First-principles data

crystal	case	theory	remark	result
a-InZnO (In:Zn = 2:1)	In atom (bonded to 5 O; 2.64 Å from the defect) at interstitial H (charge -1; as a hydroxyl; nearest metals Zn at 2.2 Å, In at 2.3 Å, In at 2.4 Å, In at 2.6 Å and Zn at 2.7 Å)	HSE06 on r²SCAN geometries	such values missed their lab check, which had only other elements; a learned potential made the glass; it may ionize in a larger cell; metals trap two of the electrons, and in HSE06 such forms are almost never as stable as charge +1; includes a lasting rearrangement of the glass	¹¹⁵In NQCC (C_Q) 167 MHz
a-InZnO (In:Zn = 1:2)	In atom (bonded to 5 O and 1 H; to 6 O without the defect; 2.28 Å from the defect) at interstitial H (charge -1; as H on metal; nearest metals Zn at 1.8 Å, In at 1.9 Å, In at 2.3 Å, Zn at 2.8 Å and Zn at 3.2 Å)	DFT (r2SCAN)	such values missed their lab check, which had only other elements; a learned potential made the glass; usually not the lowest form at this charge; includes a lasting rearrangement of the glass	¹¹⁵In NQCC (C_Q) 311 MHz; EFG asymmetry parameter η 0.81
amorphous In-Zn oxide (In:Zn = 5:1)	In atom (bonded to 6 O; 3.67 Å from the defect) at an O vacancy (charge +2; the missing O was bonded to 1 In and 2 Zn; nearest metals Zn at 2.0 Å, Zn at 2.1 Å, In at 2.3 Å, Zn at 3.2 Å and In at 3.6 Å)	LAK on r²SCAN geometries	such values missed their lab check, which had only other elements; a learned potential made the glass	¹¹⁵In NQCC (C_Q) 212 MHz
a-InGaZnO4 (cooling rate 3 K/ps)	In atom (bonded to 6 O at 2.07 to 2.23 Å), defect-free, quenched sample 6	r²SCAN with semicore states	such values missed their lab check, which had only other elements; a learned potential made the glass	¹¹⁵In NQCC (C_Q) 127 MHz
a-InGaO (In:Ga = 2:1)	In atom (bonded to 5 O at 2.10 to 2.24 Å), defect-free, quenched sample 8	r²SCAN with semicore states	such values missed their lab check, which had only other elements; a learned potential made the glass	¹¹⁵In NQCC (C_Q) 302 MHz
a-InGaO (In:Ga = 1:1)	In atom (bonded to 5 O at 2.07 to 2.19 Å), defect-free, quenched sample 7	LAK on r²SCAN geometries	such values missed their lab check, which had only other elements; a learned potential made the glass	¹¹⁵In NQCC (C_Q) 126 MHz
amorphous In-Ga-Zn oxide (In:Ga:Zn = 5:1:3)	In atom (bonded to 6 O; 2.56 Å from the defect) at an O vacancy (charge +2; the missing O was bonded to 3 In and 1 Zn; nearest metals Zn at 2.2 Å, In at 2.4 Å, In at 2.5 Å, In at 2.6 Å and In at 3.0 Å)	LAK on r²SCAN geometries	such values missed their lab check, which had only other elements; a learned potential made the glass	¹¹⁵In NQCC (C_Q) 179 MHz
a-InZnO (In:Zn = 1:1)	In atom (bonded to 4 O; 4.00 Å from the defect) at interstitial H (charge -1; as a hydroxyl; nearest metals In at 2.5 Å, In at 2.5 Å, In at 2.7 Å, Zn at 2.8 Å and In at 2.9 Å)	HSE06 on r²SCAN geometries	such values missed their lab check, which had only other elements; a learned potential made the glass; it may ionize in a larger cell; metals trap two of the electrons, and in HSE06 such forms are almost never as stable as charge +1	¹¹⁵In NQCC (C_Q) -299 MHz
amorphous In-Ga-Zn oxide (In:Ga:Zn = 2:3:1)	In atom (bonded to 5 O at 2.00 to 2.35 Å), defect-free, quenched sample 4	r²SCAN with semicore states	such values missed their lab check, which had only other elements; a learned potential made the glass	¹¹⁵In NQCC (C_Q) -304 MHz
amorphous In-Ga-Zn oxide (In:Ga:Zn = 3:2:1)	In atom (bonded to 7 O; 3.92 Å from the defect) at interstitial H (charge -1; as a hydroxyl; nearest metals In at 2.4 Å, Zn at 2.4 Å, In at 2.5 Å, Ga at 2.6 Å and In at 3.1 Å)	DFT (r2SCAN)	such values missed their lab check, which had only other elements; a learned potential made the glass; metals trap two of the electrons, and in HSE06 such forms are almost never as stable as charge +1	¹¹⁵In NQCC (C_Q) 170 MHz; EFG asymmetry parameter η 0.71
amorphous InGaZnO_x (In/Ga/Zn molar ratio 4/1/1)	In atom (bonded to 5 O; to 6 O without the defect; 2.16 Å from the defect) at an O vacancy holding one H (charge -1; as H on metal; the missing O was bonded to 2 In, 1 Ga and 1 Zn; nearest metals Zn at 2.0 Å, In at 2.2 Å, In at 2.3 Å, Ga at 2.5 Å and Ga at 3.3 Å)	HSE06 on r²SCAN geometries	such values missed their lab check, which had only other elements; a learned potential made the glass; it may ionize in a larger cell; metals trap two of the electrons, and in HSE06 such forms are almost never as stable as charge +1	¹¹⁵In NQCC (C_Q) -111 MHz
a-InGaO (In:Ga = 3:1)	In atom (bonded to 6 O; 3.59 Å from the defect) at an O vacancy with one H 2.3 Å away (charge -1; as H on metal; the missing O was bonded to 4 In; the metals nearest to the vacant site are Ga at 1.6 Å, In at 2.2 Å, In at 2.3 Å, In at 2.6 Å and In at 3.7 Å)	DFT (r2SCAN)	such values missed their lab check, which had only other elements; a learned potential made the glass; it may ionize in a larger cell; metals trap two of the electrons, and in HSE06 such forms are almost never as stable as charge +1	¹¹⁵In NQCC (C_Q) 271 MHz; EFG asymmetry parameter η 0.48
amorphous InGaZnO_x (In/Ga/Zn molar ratio 5/1/6)	In atom (bonded to 6 O; 3.93 Å from the defect) at an O vacancy holding one H (charge -1; as H on metal; the missing O was bonded to 2 In and 2 Zn; nearest metals Zn at 2.0 Å, In at 2.0 Å, Zn at 2.2 Å, In at 2.4 Å and Zn at 3.1 Å)	LAK on r²SCAN geometries	such values missed their lab check, which had only other elements; a learned potential made the glass; it may ionize in a larger cell; metals trap two of the electrons, and in HSE06 such forms are almost never as stable as charge +1	¹¹⁵In NQCC (C_Q) 246 MHz
amorphous InGaZnO_x (In/Ga/Zn molar ratio 3/1/2)	In atom (with a share of the trapped electrons; neighbours O at 2.13, 2.21, 2.28 and 2.43 Å; H at 2.22 Å; nearest metal In at 2.73 Å; 1.96 Å from the defect) at an O vacancy holding one H (charge -1; as H on metal; the missing O was bonded to 3 In and 1 Ga; nearest metals In at 2.0 Å, Ga at 2.1 Å, In at 2.2 Å, In at 2.2 Å and Zn at 3.3 Å)	LAK on r²SCAN geometries	such values missed their lab check, which had only other elements; a learned potential made the glass; it may ionize in a larger cell; metals trap two of the electrons, and in HSE06 such forms are almost never as stable as charge +1	¹¹⁵In NQCC (C_Q) -364 MHz; EFG asymmetry parameter η 0.38
amorphous InGaZnO_x (In/Ga/Zn molar ratio 2/1/1)	In atom (bonded to 6 O; 3.85 Å from the defect) (the higher in coupling of 2 such) at an O vacancy holding two H (charge 0; as two H on metals; the missing O was bonded to 3 In; nearest metals In at 1.9 Å, In at 2.1 Å, In at 2.3 Å, In at 3.1 Å and Ga at 3.4 Å)	DFT (r2SCAN)	such values missed their lab check, which had only other elements; a learned potential made the glass	¹¹⁵In NQCC (C_Q) 254 MHz; EFG asymmetry parameter η 0.79
amorphous InGaZnO_x (In/Ga/Zn molar ratio 2/1/2)	In atom (bonded to 5 O; to 6 O without the defect; 2.48 Å from the defect) at an O vacancy (charge +2; the missing O was bonded to 3 In; nearest metals In at 2.3 Å, In at 2.4 Å, In at 2.5 Å, Zn at 3.2 Å and In at 3.4 Å)	DFT (r2SCAN)	such values missed their lab check, which had only other elements; a learned potential made the glass; includes a lasting rearrangement of the glass; the sign means little, as η is near 1	¹¹⁵In NQCC (C_Q) 186 MHz; EFG asymmetry parameter η 0.98